Task: estimate the r2SCAN meta-GGA result for the (100) surface of BaPd2InGe (barium palladium indium germanide) (P4/nmm) (9.0 Å film).
Answer: vacuum work function 3.31 eV

Q: What does r2SCAN meta-GGA give for the (10-10) surface of intermetallic CoAg2Cu3 (P-3m1) (4.6 Å film)?
A: The vacuum work function is 4.48 eV.

Task: estimate the GGA-PBEsol result for the (110) surface of intermetallic Au3In2Bi2 (C2/m) (8.1 Å film) (remark: doubtful: the cells may differ in a second way, such as a distortion that only some of them made, so their differences needn't come from the stated change).
Answer: vacuum work function 4.20 eV

Q: What does r2SCAN meta-GGA give for the (0001) surface of intermetallic Y4Ir2Pd (R-3m) (15.6 Å film)?
A: The vacuum work function is 2.52 eV.

Task: estimate the vdW-DF2 result for the (110) surface of intermetallic Zr2ZnIn (Pmmm) (9.9 Å film).
Answer: vacuum work function 4.41 eV

Q: What does GGA-PBEsol give for As substituting for Se (site 2 of 2) in a sheet of Pt2SSe3 (1 in 12) (remark: doubtful)?
A: The vacuum work function is 5.40 eV.

Task: estimate the DFT-LDA result for substitutional arsenic on the tellurium site (site 3 of 3) in a sheet of ordered Sb2S0.5Te2.5 (1 in 10).
Answer: vacuum work function 5.12 eV

Task: estimate the rev-vdW-DF2 result for the (101) surface of BaRh2B2 (barium rhodium boride) (I4/mmm) (7.3 Å film).
Answer: vacuum work function 4.02 eV

Task: estimate the mTASK result for a slab cut parallel to the (100) plane of PtTe5 (platinum telluride) (about 10 Å thick, with S for the outermost Te).
Answer: vacuum work function 5.64 eV

Task: estimate the HSE06 hybrid DFT result for the (100) surface of Zr2Sn (Pnma) (11.8 Å film).
Answer: vacuum work function 3.59 eV

Q: What does GGA-PBEsol give for the (100) surface of intermetallic Ti3Co (Imm2) (5.7 Å film)?
A: The vacuum work function is 3.63 eV.

Q: What does GGA-PBEsol give for the (10-10) surface of Y3Ag3Si2Ge (P-62m) (12.1 Å film)?
A: The vacuum work function is 2.96 eV.

Task: estimate the HSE06+D3(BJ) result for a nanosheet of intermetallic CuZnBi (Cmcm) (1 layer) (remark: doubtful).
Answer: vacuum work function 4.01 eV

Task: estimate the GGA-PBEsol result for the (100) surface of Hf2Nb2CN2 (Imm2) (6.6 Å film).
Answer: vacuum work function 3.11 eV

Q: What does HSE06 hybrid DFT give for the (101) surface of Y3Ge2 (yttrium germanide) (P4/mbm) (5.5 Å film)?
A: The vacuum work function is 3.20 eV.

Task: estimate the HSEsol result for the (100) surface of intermetallic CaScPt2Al (I-4m2) (6.2 Å film).
Answer: vacuum work function 3.56 eV

Task: estimate the GGA-PBEsol result for a slab cut parallel to the (11-20) plane of RuB (ruthenium boride) (about 7 Å thick, with Fe for the outermost Ru).
Answer: vacuum work function 4.24 eV

Task: estimate the r2SCAN meta-GGA result for the (0001) surface of intermetallic ScZr3In3 (P6_3/m) (9.8 Å film).
Answer: vacuum work function 4.01 eV

Q: What does MS0 give for the (110) surface of Pd2Ag2Al (I4/mmm) (8.2 Å film)?
A: The vacuum work function is 4.49 eV.

Q: What does MS1 give for a slab cut parallel to the (001) plane of intermetallic PtCu2 (about 11 Å thick)?
A: The vacuum work function is 5.26 eV.

Q: What does rMS-RPBEl give for the (110) surface of TaRhCuGa (F-43m) (10.8 Å film)?
A: The vacuum work function is 4.53 eV.

Task: estimate the MS-B86bl result for the (010) surface of intermetallic Ir5Pt (Cmmm) (11.6 Å film).
Answer: vacuum work function 5.54 eV

Task: estimate the GGA-PBEsol result for the (100) surface of LaFeIrSi2 (lanthanum iron iridium silicide) (I-4m2) (10.2 Å film).
Answer: vacuum work function 4.05 eV

Task: estimate the GGA-PBEsol result for the (11-20) surface of intermetallic Co5Cu (P-6m2) (6.2 Å film).
Answer: vacuum work function 4.60 eV

Q: What does vdW-DF3-opt1 give for the (110) surface of L21 ScPd2In (9.2 Å film)?
A: The vacuum work function is 4.20 eV.

Task: estimate the GGA-PBEsol result for the (100) surface of intermetallic Pt2CuGa (I4/mmm) (6.0 Å film).
Answer: vacuum work function 5.02 eV

Task: estimate the HSE06 hybrid DFT result for the (11-20) surface of Co2Ni2InSb (cobalt nickel indium antimonide) (P-6m2) (6.4 Å film) (remark: not the ground state; doubtful).
Answer: vacuum work function 4.46 eV

Q: What does r2SCAN meta-GGA give for the (100) surface of intermetallic Ta3Al2 (P4/mbm) (13.8 Å film)?
A: The vacuum work function is 4.33 eV.

Q: What does GGA-PBEsol give for a slab cut parallel to the (0001) plane of intermetallic CrAl3 (about 9 Å thick, with In for the outermost Al)?
A: The vacuum work function is 3.96 eV.

Task: estimate the r2SCAN meta-GGA result for the (100) surface of intermetallic CaAu2In2 (I4/mmm) (8.6 Å film).
Answer: vacuum work function 3.93 eV

Task: estimate the r2SCAN meta-GGA result for a slab cut parallel to the (110) plane of intermetallic Sr3MgIn2 (about 9 Å thick, with Al for the outermost In).
Answer: vacuum work function 3.08 eV

Task: estimate the r2SCAN+rVV10 result for the (100) surface of LaPdNiSb2 (lanthanum palladium nickel antimonide) (P4/nmm) (6.8 Å film).
Answer: vacuum work function 4.08 eV